With LAK, we obtain for a neutral Si vacancy (site 7 of 7) in Si7C3 (Cm) (30-atom cell, Si-rich) (remark: doubtful: it includes the strain energy of another functional's geometry) a formation energy of -1.33 eV.